Simulation summary

Formula, Space group, Case, Theory, Remark, Substitution energy [eV]
TiAl2, I41/amd, "Ni substituting for Al (next to 8 Al and 4 Ti), 1 in 16", optB88-vdW, doubtful: it includes the strain energy of another functional's geometry, -0.12